{"compound": "SrMgF4 (strontium magnesium fluoride)", "space_group": "#36", "system": "+2% (001) biaxial strain", "method": "PBE", "strain energy per atom [meV/atom]": 2.803, "⟨σ∥⟩ (tension positive) [GPa]": 1.897}
{"compound": "Sn2NiAg5", "space_group": "#6", "system": "-0.5% (100) biaxial strain", "method": "SevenNet-0 (machine-learned potential)", "strain energy per atom [meV/atom]": 0.139, "⟨σ∥⟩ (tension positive) [GPa]": -0.261}
{"compound": "rhombohedral silver bismuth selenide", "system": "+2.4% (11-20) biaxial strain", "method": "SevenNet-0 (machine-learned potential)", "strain energy per atom [meV/atom]": 5.876, "⟨σ∥⟩ (tension positive) [GPa]": 1.507}
{"compound": "NbTaC", "space_group": "#156", "system": "+3% [0001] uniaxial strain, lateral dimensions fixed", "method": "PET-OMAD-S (machine-learned potential)", "strain energy per atom [meV/atom]": 13.31, "longitudinal stress in uniaxial tension (+) or compression (−) [GPa]": 10.01}
{"compound": "SrRuO3 (SRO)", "space_group": "#140", "system": "-2% (001) biaxial strain", "method": "MACE-MPA-0 (machine-learned potential)", "strain energy per atom [meV/atom]": 5.643, "⟨σ∥⟩ (tension positive) [GPa]": -3.687}
{"compound": "Au3RbSe2", "space_group": "#164", "system": "uniaxial strain ε = +1.5% along [0001]", "method": "PBE", "strain energy per atom [meV/atom]": 0.088, "longitudinal stress in uniaxial tension (+) or compression (−) [GPa]": 0.081}
{"compound": "ordered In0.5GaAl0.5O3", "space_group": "#146", "system": "uniaxial strain ε = -0.5% along [1-100]", "method": "PBEsol", "strain energy per atom [meV/atom]": 0.241, "longitudinal stress in uniaxial tension (+) or compression (−) [GPa]": -1.320}
{"compound": "ordered Hf0.6Zr0.4O2", "space_group": "#139", "system": "-1.5% (001) biaxial strain", "method": "MACE-MPA-0 (machine-learned potential)", "strain energy per atom [meV/atom]": 9.801, "⟨σ∥⟩ (tension positive) [GPa]": -9.671}
{"compound": "NbBiLi2O6", "space_group": "#146", "system": "-1% (0001) biaxial strain", "method": "MACE-MPA-0 (machine-learned potential)", "strain energy per atom [meV/atom]": 1.396, "⟨σ∥⟩ (tension positive) [GPa]": -1.951}
{"compound": "Cd3In2GeO8", "space_group": "Cm", "system": "+0.75% biaxial strain in the (001) plane", "method": "PBE", "strain energy per atom [meV/atom]": 0.527, "⟨σ∥⟩ (tension positive) [GPa]": 0.982}
{"compound": "LaAlTa2O8", "space_group": "C2", "system": "+1% biaxial strain in the (100) plane", "method": "PBE", "strain energy per atom [meV/atom]": 1.464, "⟨σ∥⟩ (tension positive) [GPa]": 2.025}
{"compound": "Pd4LaCaGe4", "space_group": "#12", "system": "+3% [010] uniaxial strain, lateral dimensions fixed", "method": "PET-OMat-S (machine-learned potential)", "strain energy per atom [meV/atom]": 6.829, "longitudinal stress in uniaxial tension (+) or compression (−) [GPa]": 3.673}
{"compound": "pyrochlore lanthanum dititanate", "space_group": "#227", "system": "+1.5% [110] uniaxial strain, lateral dimensions fixed", "method": "PBEsol", "strain energy per atom [meV/atom]": 2.644, "longitudinal stress in uniaxial tension (+) or compression (−) [GPa]": 4.493}
{"compound": "cubic strontium titanate", "system": "-3% [001] uniaxial strain, lateral dimensions fixed", "method": "optB88-vdW", "strain energy per atom [meV/atom]": 12.52, "longitudinal stress in uniaxial tension (+) or compression (−) [GPa]": -11.79}
{"compound": "ordered InGa0.5Al0.5O3", "space_group": "#8", "system": "-2.4% (100) biaxial strain", "method": "PBEsol", "strain energy per atom [meV/atom]": 8.852, "⟨σ∥⟩ (tension positive) [GPa]": -4.992}
{"compound": "ordered Ta0.5Nb0.5P", "space_group": "#44", "system": "+1% [010] uniaxial strain, lateral dimensions fixed", "method": "MACE-MPA-0 (machine-learned potential)", "strain energy per atom [meV/atom]": 1.734, "longitudinal stress in uniaxial tension (+) or compression (−) [GPa]": 3.540}